First-principles data

Task: estimate the r²SCAN result for RhPtZnGa (Pmmm).
Answer: formation enthalpy -0.65 eV per atom

Task: estimate the r²SCAN result for LaSH (P6₃/mmc).
Answer: effective mass of electrons 0.46 m0

Task: estimate the GGA-PBEsol result for ordered Sr₀.₅Ca₀.₅PbTe₀.₅Se₀.₅S (Pm).
Answer: average ε∞ 8.758 and isotropically averaged refractive index n(λ → ∞) 2.959

Task: estimate the r2SCAN+D3(BJ) result for ordered NaGaS₁.₅Se₀.₅ (R3m).
Answer: formation enthalpy -0.33 eV per atom

Q: What does r²SCAN give for MgScTi (I4mm)?
A: The (ρλ)_ab is 16.67 10⁻¹⁶ Ω m² and the ρλ along the c-axis is 64.78 10⁻¹⁶ Ω m².

Q: What does GGA-PBEsol give for Li₃SeF (Pm3̄m)?
A: The formation enthalpy is -1.91 eV per atom.

Q: What does WC give for Cu₃Ag (I4/mmm) (on the lattice of Pd3Ag)?
A: The DOS near EF (about ±0.2 eV) is 0.310 states/eV per atom and the average Fermi velocity is 10.89 10⁵ m/s.

Q: What does HSE give for Ca₂LaFeO₆ (Fm3̄m) (remark: not the ground state)?
A: The net magnetic moment μ is 0.30 Bohr magnetons per atom.

Task: estimate the r2SCAN+D3(BJ)-ATM result for ordered Ac₂NOBr₀.₅Cl₀.₅ (C222).
Answer: effective mass of electrons 0.39 m0

Q: What does GGA-PBEsol give for PbSi₃ (P4̄m2) (remark: doubtful; metallic, and in good metals electrons carry most of the heat; the lattice part leaves out scattering by electrons, so may be too high)?
A: The lattice thermal conductivity in the c direction at 300 K is 22.86 W/m·K.

Task: estimate the r2SCAN+SOC result for CrHfAs₂ (P3̄m1) (-1% biaxial strain in the (0001) plane).
Answer: DOS near EF (about ±0.4 eV) 0.403 states/eV per atom, largest on-site spin moment 3.240 μB and maximum absolute m_orb over all atomic sites 0.019 μB

Q: What does vdW-DF2 give for ordered In₀.₆Al₀.₄As₀.₈Sb₀.₂ (R3m)?
A: The volume per atom is 30.7 A^3/atom.